DFT results

Formula & System & Functional & Remark & Result \\
\hline
O vacancy with added H near the amorphous Al2O3/amorphous InGaZn4O7 interface & in the amorphous Al2O3, 1.9 Å away from interface 1 & TASK & one site in one model; the passivant doesn't stay bonded at the defect; the same calculation in HSE06 missed its lab check & E_t − E_v (+3/+1), a-InGaZn4O7 1.79 eV \\
hydrogen interstitial near the heterointerface of an amorphous HfO2 film on amorphous InGaZn4O7 & on the a-HfO2 side, 4.7 Å from interface 1, bonds: 1 O at charge +1, 3 Hf at charge -1 & TASK & one site in one model; a metastable level in HSE06; the same calculation in HSE06 missed its lab check & E_t − E_v (0/-1), a-InGaZn4O7 0.20 eV \\